{"compound": "Rb2SrIn", "space_group": "P4/mmm", "method": "r2SCAN+SOC", "mean atomic volume [Å3/atom]": 57.0}
{"compound": "Sr3Si5", "space_group": "P-62m", "method": "r2SCAN+D3(BJ)", "mean atomic volume [Å3/atom]": 25.1}
{"compound": "Li2PbGeTe4", "space_group": "I-42m", "method": "vdW-DF3-opt2", "mean atomic volume [Å3/atom]": 29.5}
{"compound": "GaAl4NAs4", "space_group": "Imm2", "system": "P = 6 GPa", "method": "PET-OMAD-S (machine-learned potential)", "mean atomic volume [Å3/atom]": 18.7}